Q: What does HSE give for AgTa2O6 (Pbcn)?
A: The calculated Eg^dir is 2.34 eV.